- pristine palladium (111) substrate, surface Pd atom (bonded to 9 Pd, and to F of the adsorbate; level with the adsorbate-free surface's top heavy atom; one of 3 alike) beside reacted NF3 (split into F2N (on Pd) and F (on Pd)), 0.95 nm⁻² coverage: PBEsol ΔSCF on r2SCAN+rVV10 geometries (remark: its lab check passed, but had no case like this; other products may be lower) binding energy of the Pd 3d5/2 photoemission line (zero at the Fermi level, calibrated using one measured line) 334.83 eV, Pd 3d5/2 binding energy shift relative to the substrate peak -0.26 eV